DFT results

MACE-MPA-0 (machine-learned potential) gives monoclinic In3Au5Se4 (space group C2/m, #12) a volume per atom of 28 Å3/atom.
PBE gives tetragonal K3Cl2Br (space group I4/mmm, #139) (uniaxial [110] strain of +3%) a volume per atom of 35 Å3/atom.
r2SCAN+D3(BJ) predicts that trigonal In3Ga5Te3Se5 (space group P3m1, #156) has a volume per atom of 28 Å3/atom.
PBEsol gives hexagonal divanadium nitride (uniaxial [11-20] strain of -1%) a volume per atom of 10 Å3/atom.
r²SCAN predicts that rhombohedral ordered In0.5Al0.5N (space group R-3m, #166) has a volume per atom of 10 Å3/atom.
r²SCAN gives cubic MnFePd6 (space group Fm-3m, #225) a volume per atom of 15 Å3/atom.
r²SCAN predicts that monoclinic Sn5Si7 (space group Cm, #8) ((001)-plane biaxial strain: +1%) has a volume per atom of 26 Å3/atom.
EAM (force field) gives monoclinic Pt5AgCu3Al3 (space group P2/m, #10) ((100)-plane biaxial strain: -2%) (remark: doubtful: it relaxed to a cell whose proportions differ from the given one's by over 8%) a volume per atom of 14 Å3/atom.
PBEsol gives orthorhombic Pt3Zn3Sn2 (space group Pmm2, #25) (uniaxial [100] strain of -2%) a volume per atom of 16 Å3/atom.
PBEsol predicts that orthorhombic TaNb2N3 (space group Amm2, #38) has a volume per atom of 11 Å3/atom.
SevenNet-l3i5 (machine-learned potential) gives tetragonal HfTiNbN3 (space group I4mm, #107) (uniaxial [110] strain of +1%) a volume per atom of 11 Å3/atom.
PBE+D3(BJ) gives Al4Se3Te3 (space group P2/m) (-1% biaxial strain in the (001) plane) a volume per atom of 24 Å3/atom.
MACE-MPA-0 (machine-learned potential) predicts that hexagonal Ti2Cr2AlN3 (space group P6_3mc, #186) ((0001)-plane biaxial strain: -3%) has a volume per atom of 10 Å3/atom.
MACE-MPA-0 (machine-learned potential) gives monoclinic HfZrNiP (space group Pm, #6) a volume per atom of 16 Å3/atom.
rigid-ion Morse (force field) predicts that Zr2TiSiO8 (space group Cmmm) (-1% uniaxial strain along [100]) has a volume per atom of 11 Å3/atom.
PET-OMat-S (machine-learned potential) gives MoCo (space group R-3m) (-0.75% biaxial strain in the (0001) plane) a volume per atom of 13 Å3/atom.